Simulation summary

At the HSE06, on the structure from HSEsol, of the electrons alone, at long wavelengths level, monoclinic CdSr<sub>2</sub>O<sub>2</sub>Cl<sub>2</sub> (C2/m, No. 12) shows a HSE06 refractive index of 1.786 and a Δn (HSE06) of 0.024. At the HSE06, on the structure from r2SCANh, of the electrons alone, at long wavelengths level, Si3As4 (P-43m) shows a HSE06 refractive index of 3.549 and a Δn (HSE06) of 0.000.